First-principles data

rev-vdW-DF2 gives Sc substituting for one Ti atom 0.6 Å beneath the Si/Ti-terminated (131) surface of C54 TiSi2 (a < b < c setting) a z(Sc) − z(top atoms of clean surface) of -0.35 Å, a Δr(Sc) relative to the lattice site of 0.27 Å, a Sc–Si nearest-neighbour distance of 2.59 Å, a Sc–Ti nearest-neighbour distance of 3.19 Å, a net charge on scandium (Bader partitioning) of 1.29 e and a max. host atom displacement of 0.24 Å.
rev-vdW-DF2 gives Si-terminated TaSi2(10-12) with one Ta atom 3.3 Å below the surface replaced by Sc a z(Sc) − z(top atoms of clean surface) of -3.13 Å, a Δr(Sc) relative to the lattice site of 0.18 Å, a Sc–Si nearest-neighbour distance of 2.64 Å, a Sc–Ta nearest-neighbour distance of 3.16 Å, a net charge on scandium (Bader partitioning) of 1.29 e and a max. host atom displacement of 0.66 Å.